{"formula": "hydroxylated monoclinic HfO2(-111), with 2.3 terminal OH, 2.3 bridging OH and 2.3 H2O per nm²", "case": "reaction O-H* + MoO2Cl2 → O-MoO2Cl* + HCl (first ligand exchange), cell area 1.31 nm²", "xc": "r²SCAN+rVV10", "remark": "other bonds change too", "ΔZPVE from isolated reactants to isolated products [eV]": -0.11}